Computed values

r2SCAN ΔSCF on r2SCAN+rVV10 geometries gives a C atom (bonded to 3 H and C; one of 4 alike) of intact adsorbed Zr(NEtMe)4 on dehydrated amorphous SiO2 with strained, exposed Si sites and 1.4 free OH/nm² (coverage 0.69 × 10¹⁴ cm⁻²) (remark: not checked against measurements; one small patch, and a learned potential made the glass; the surface is metastable, as it has a lower form; at best metastable, as a reacted form is lower) a core-level C 1s binding-energy shift relative to C bonded to 3 H and C in gaseous Zr(NEtMe)4 of 0.08 eV, an initial-state part of the C 1s shift (relative to C bonded to 3 H and C in gaseous Zr(NEtMe)4) of 0.77 eV and a final-state (screening) part of the C 1s shift (relative to C bonded to 3 H and C in gaseous Zr(NEtMe)4) of -0.69 eV. r2SCAN ΔSCF on r2SCAN+rVV10 geometries predicts that a C atom (bonded to 2 H, O and C) of intact adsorbed EtOH on aminated m-HfO2(001) (3.8 μ-NH2 nm⁻², 3.8 μ-OH nm⁻²) (coverage 0.95 × 10¹⁴ cm⁻²) (remark: not checked against measurements; the surface is metastable, as it has a lower form) has a C 1s binding energy shift relative to gas-phase C2H5OH (C bonded to 2 H, O and C) of -0.56 eV, an initial-state part of the C 1s shift (relative to C bonded to 2 H, O and C in gaseous EtOH) of 0.75 eV and a final-state (screening) part of the C 1s shift (relative to C bonded to 2 H, O and C in gaseous EtOH) of -1.31 eV.